K2HgTeSe in P2_1/m
functional: r2SCAN+rVV10
convex hull distance ΔE_hull: 21 meV/atom
cohesive energy (E_coh): 2.48 eV atom⁻¹
calculated density: 4.63 g cm⁻³
formation energy per atom including spin-orbit coupling: -0.925 eV atom⁻¹